Calculated properties

According to DFT-PBEsol, a sheet of In3AlGa2Se6 (remark: doubtful) has an ionization potential (IP) of 6.0 eV. At the PBEsol+D3 level, the (11-20) surface plane of ZnMg3S4 [R-3m] (3.6-Å-thick slab) shows an ionization potential (IP) of 6.2 eV. According to DFT (r2SCAN), the (100) surface of Tl2AlInSe4 [I-42m] (4.0 Å film) has an ionization potential (IP) of 5.9 eV. According to DFT (LDA), an atomically thin sheet of 3R-molybdenum(IV) telluride [R3m] (1 monolayer) has an ionization potential (IP) of 5.1 eV. Experiment gives MoTe2 (P63/mmc) an ionisation energy of 4.9 eV ((0001) face, photoemission). At the RPBE level, an atomically thin sheet of Mo2S3Te (remark: doubtful) shows an ionization potential (IP) of 5.9 eV. According to r2SCAN+rVV10, an atomically thin sheet of In2SeS [R3m] (4 ML) (remark: doubtful) has an ionization potential (IP) of 5.7 eV. According to DFT-PBEsol, the (110) surface plane of Cs2GeF6 (caesium hexafluorogermanate) [Fm-3m] (9.7-Å-thick slab) has an ionization potential (IP) of 8.1 eV. At the hybrid DFT (HSE06) level, the (11-20) surface plane of AlTlPAs [P3m1] (12.3-Å-thick slab) shows an ionization potential (IP) of 5.1 eV. According to HSE06@PBE, the (11-20) surface plane of Cs3HBr2 [P-6m2] (7.3-Å-thick slab) has an ionization potential (IP) of 4.2 eV. At the DFT-PBEsol level, the (110) surface plane of β-mercuric sulfide (10.4-Å-thick slab) shows an ionization potential (IP) of 5.5 eV. In the lab, HgS (phase not stated) shows an ionisation energy of 5.9 eV (photoelectric threshold). According to DFT-PBEsol, the (010) surface plane of HfTiO4 (hafnium titanate) [P21212] (7.6-Å-thick slab) has an ionization potential (IP) of 6.5 eV. According to r2SCAN+D3(BJ), an atomically thin sheet of WSSe [P-3m1] (4 ML) has an ionization potential (IP) of 4.7 eV. According to PBEsol+D3(BJ), a sheet of Tl2O [R-3m] (4 layers) has an ionization potential (IP) of 4.5 eV. At the DFT-PBEsol level, the (110) surface plane of double perovskite barium yttrium niobate (6.0-Å-thick slab) shows an ionization potential (IP) of 5.1 eV. According to r2SCAN+D4, the (110) surface plane of tetragonal AGS (6.0-Å-thick slab) has an ionization potential (IP) of 6.2 eV. At the HSE06@PBE level, the (11-20) surface plane of GaInPAs [P3m1] (6.2-Å-thick slab) shows an ionization potential (IP) of 5.8 eV. At the DFT-PBEsol level, the (11-20) surface plane of PbSiC2 [R3m] (10.2-Å-thick slab) shows an ionization potential (IP) of 4.0 eV. According to DFT (LDA), the (100) surface of TiPtSi2 [Pmn21] (3.6 Å film) has an ionization potential (IP) of 4.1 eV. According to DFT (r2SCAN), the (11-20) surface of NiTeSe [P3m1] (3.7 Å film) has an ionization potential (IP) of 4.4 eV. According to DFT (LDA), an atomically thin sheet of 3R-molybdenum(IV) selenide [R3m] (1 monolayer) has an ionization potential (IP) of 5.6 eV. According to revTPSS, a (110) film of BaTe (about 10 Å thick, with Pb for the outermost Ba) has an ionization potential (IP) of 5.3 eV. According to DFT (LDA), the (010) surface plane of Zn2SiO4 (zinc orthosilicate) [Pbam] (9.4-Å-thick slab) has an ionization potential (IP) of 5.8 eV. According to DFT (r2SCAN), the (110) surface plane of 3C-carborundum (H-terminated 15.5 Å slab) has an ionization potential (IP) of 5.3 eV. According to HSE06@PBE, the (11-20) surface plane of BaS (barium sulphide) [P63/mmc] (8.7-Å-thick slab) has an ionization potential (IP) of 4.8 eV. Measurements on BaS (cubic, Fm-3m) find an ionisation energy of 4.9 eV (298 K, photoelectric threshold). At the WC level, the (001) surface plane of HfGeO4 (hafnium germanate) [P2/c] (9.9-Å-thick slab) shows an ionization potential (IP) of 5.5 eV. At the DFT-PBEsol level, the (010) surface plane of Ge4SSeTe2 [Cm] (6.0-Å-thick slab) shows an ionization potential (IP) of 4.8 eV. According to DFT-PBE, the (001) surface of GeSiN2O [P21] (9.7 Å film) has an ionization potential (IP) of 6.4 eV. According to PBE+D3(BJ), the (11-20) surface plane of Ba2OS [R-3m] (8.3-Å-thick slab) has an ionization potential (IP) of 3.1 eV. According to DFT (LDA), the (010) surface plane of Hg2CdMg2S2Te3 [Cm] (6.5-Å-thick slab) has an ionization potential (IP) of 5.7 eV. At the PW91 level, the (11-20) surface plane of AlGaNAs [R3m] (3.5-Å-thick slab) shows an ionization potential (IP) of 5.5 eV. According to r2SCAN+rVV10, a sheet of WSeTe [P63mc] (2 layers) (remark: doubtful) has an ionization potential (IP) of 4.1 eV. According to DFT-PBEsol, the (11-20) surface plane of Zn2MgS2Se [P3m1] (7.9-Å-thick slab) has an ionization potential (IP) of 6.1 eV.